Computed values

MnCo4Ga5 (P4/mmm) / MACE-MPA-0 (machine-learned potential) / lowest optical phonon at the zone centre (negative if imaginary): 68.46 cm⁻¹
AlAuNiZr (P-3m1) / PBEsol / lowest optical phonon at the zone centre (negative if imaginary): 92.23 cm⁻¹
ordered Sr1.5Ca0.5Zn (P4/mmm) / PET-OMat-S (machine-learned potential) / lowest optical phonon at the zone centre (negative if imaginary): 44.16 cm⁻¹
W5NbTa2 (I4/mmm) / PET-MAD-S 1.6 (machine-learned potential) / lowest optical phonon at the zone centre (negative if imaginary): 114.0 cm⁻¹
Ag4SiSe4 (Cm) / MACE-MPA-0 (machine-learned potential) / lowest optical phonon at the zone centre (negative if imaginary): 31.20 cm⁻¹
MgCd2STe2 (Cm) / PBEsol / lowest optical phonon at the zone centre (negative if imaginary): 39.43 cm⁻¹
TiSc4As5 (I4/m) / PET-OMat-S (machine-learned potential) / lowest optical phonon at the zone centre (negative if imaginary): 105.8 cm⁻¹
MnPbAg2Cl6 (R-3) / PET-OMat-S (machine-learned potential) / lowest optical phonon at the zone centre (negative if imaginary): 14.52 cm⁻¹
AgPdCaSi2 (I-4m2) / PBEsol / lowest optical phonon at the zone centre (negative if imaginary): 106.6 cm⁻¹
VIrCoAl (F-43m) / SevenNet-0 (machine-learned potential) / lowest optical phonon at the zone centre (negative if imaginary): 15.73 cm⁻¹
Ga2Au5Ge2 (C2/m) / PBEsol / lowest optical phonon at the zone centre (negative if imaginary): 39.90 cm⁻¹
SnTiS3Se (Imm2) / PET-OMat-S (machine-learned potential) / lowest optical phonon at the zone centre (negative if imaginary): -83.12 cm⁻¹